DFT results

Calculations on ordered Sn$_{0.1}$Si$_{0.4}$Ge$_{0.5}$ (R3m, No. 160) with PET-OMat-S (machine-learned potential) yield an enthalpy of formation of 0.07 eV per atom.
Calculations on La2AsN (P4/mmm) with PET-OMat-S (machine-learned potential) yield a volume per atom of 24.7 Å³ per atom.